Simulation summary

- Ag at the Σ3 (112)[1-10] symmetric tilt grain boundary in bcc W, substituting for W 1.4 Å from the boundary plane, one solute atom per 0.74 nm²: DFT-r2SCAN (remark: this method missed its lab check) segregation energy from a substitutional site in bulk W (negative if bound) -0.55 eV